Computed values

The (131) face of zirconium gallium oxide (Zr3GaO) (Cmcm) was studied in r²SCAN, where its E_surf equals 1.8 J m⁻².
Within r²SCAN, the (001) face of sodium bismuth niobium oxide (Na2BiNbO6) (P21/c) is found to have an E_surf of 1.1 J m⁻².
the (001) intermetallic Pd5Ag2Au5 surface (P-4m2) was studied in r²SCAN, where its E_surf equals 1.3 J m⁻².
The (010) face of germanium monoselenide (GeSe) (Cmc21) was studied in r2SCAN+rVV10, where its E_surf equals 0.3 J m⁻².
The (110) face of zirconium platinum aluminum nitride (Zr3PtAl2N) (Fd-3m) was studied in GGA-PBEsol, where its E_surf equals 2.3 J m⁻².
Within r2SCAN+rVV10, the (001) face of titanium tantalum gallium antimonide (Ti2Ta2Ga5Sb3) (P2) is found to have an E_surf of 1.4 J m⁻².
Within r²SCAN, the (110) surface of SrFe2O4 (P21/c) (remark: may be polar) is found to have an E_surf of 1.1 J m⁻².
the (011) intermetallic LaRhPdSn2 surface (P21/m) was studied in r²SCAN, where its E_surf equals 1.1 J m⁻².
The (010) face of lutetium calcium oxyborate (Ca4LuO(BO3)3) (Cm) was studied in r²SCAN, where its E_surf equals 2.2 J m⁻².
Within r²SCAN, the (001) face of calcium thulium magnesium sulfide (CaTm5MgS8) (Cmc21) is found to have an E_surf of 0.7 J m⁻².
The (01-11) face of neodymium bismuth oxide (Nd2BiO2) (P-3m1) was studied in r2SCAN+rVV10, where its E_surf equals 0.8 J m⁻².
the (100) Y4CoSc3W4O24 surface (P1) (spin-unpolarized) was studied in r2SCAN+rVV10, where its E_surf equals 1.6 J m⁻².
The (21-31) face of barium silver phosphide (BaAgP3) (R-3m) was studied in DFT-LDA (remark: perhaps lowered by a distortion), where its E_surf equals 0.5 J m⁻².
the (101) NaInGeSe4 surface (I-4) was studied in r2SCAN+rVV10 (remark: perhaps lowered by a distortion), where its E_surf equals 0.6 J m⁻².
the (101) MgNiTiO(PO4)2 surface (Pnma) was studied in r2SCAN+U (remark: perhaps lowered by a distortion), where its E_surf equals 1.2 J m⁻².
The (10-13) face of cadmium zinc molybdenum oxide (CdZnMo3O8) (P63mc) was studied in r2SCAN+U (remark: may be polar), where its E_surf equals 1.2 J m⁻².
Within r²SCAN, the (20-1) face of copper indium gallium selenide (Cu3In2GaSe6) (C2) is found to have an E_surf of 0.4 J m⁻².
The (02-21) face of zinc zirconium titanium nitride (Zn4Zr3TiN8) (P3m1) was studied in GGA-PBEsol (remark: may be polar), where its E_surf equals 1.3 J m⁻².
The (010) face of divanadium pentasulfide (V2S5) (P1) was studied in r²SCAN, where its E_surf equals 0.2 J m⁻².
Within r²SCAN, the (121) surface of CdAsP (I212121) is found to have an E_surf of 0.6 J m⁻².
The (011) face of cesium yttrium zinc telluride (CsYZnTe3) (Cmcm) was studied in r²SCAN, where its E_surf equals 0.3 J m⁻².
the (001) intermetallic Sr2CdBi2 surface (Cmc21) was studied in r2SCAN+rVV10 (remark: may be polar), where its E_surf equals 0.6 J m⁻².
Within r2SCAN+rVV10, the (211) surface of Cs2AgGaBr4Cl2 (I4/mmm) is found to have an E_surf of 0.2 J m⁻².
The (001) surface of MgCdSn2P4 (I-4) was studied in r2SCAN+rVV10 (remark: may be polar), where its E_surf equals 1.0 J m⁻².
the (12-35) intermetallic V2Mo3 surface (R-3m) was studied in r²SCAN, where its E_surf equals 3.2 J m⁻².
Within r2SCAN+rVV10, the (21-32) intermetallic NbMo2Tc3 surface (P-3m1) is found to have an E_surf of 3.2 J m⁻².
Within r²SCAN, the (211) intermetallic NbW3 surface (Pm-3n) is found to have an E_surf of 3.2 J m⁻².
the (111) K2NaGaH2F4 surface (I4/mmm) was studied in r2SCAN+rVV10, where its E_surf equals 0.5 J m⁻².
Within r²SCAN, the (101) Li5AgIn4Al2Te12 surface (C2) is found to have an E_surf of 0.3 J m⁻².
The (100) surface of Bi7Pt10O24 (P1) was studied in r²SCAN, where its E_surf equals 0.7 J m⁻².
Within r²SCAN, the (211) surface of AgAl3 (Pm-3m) is found to have an E_surf of 0.8 J m⁻².
the (100) Ti(TeO3)2 surface (P21/c) was studied in r2SCAN+rVV10, where its E_surf equals 0.7 J m⁻².